Simulation summary

Q: What does DFT-r2SCAN give for Rb2SnSb2 (rubidium tin antimonide) (Ibam, orthorhombic)?
A: The formation energy is -0.48 eV per atom.

Q: What does PET-OMat-S (machine-learned potential) give for V2FePt9 intermetallic (P4/mmm, tetragonal)?
A: The formation energy is -0.38 eV per atom.